r2SCAN+rVV10 run on hydroxylated monoclinic HfO2(-111) surface (2.3 terminal OH/nm², 2.3 bridging OH/nm²), surface O atom (bonded to 3 Hf, and to Si of the adsorbate; 1.4 Å below the adsorbate-free surface's top heavy atom) beside intact adsorbed SiH2(NMe2)2, coverage 0.76 per nm² (remark: a bond of the surface opens) finished: shortest O–Hf bond length = 2.21 angstrom, largest bonded O–Hf distance = 2.32 angstrom, O–Si bond length to the adsorbate = 1.72 angstrom